Simulation summary

GeMgN$_{2}$ (P3m1)
functional: MACE-MPA-0 (machine-learned potential)
remark: without LO-TO splitting
highest-frequency Γ mode without LO–TO splitting: 786 cm⁻¹

Ca2SiO4 (P-3m1)
functional: HSE06@PBE
theoretical minimum direct band gap: 5.982 eV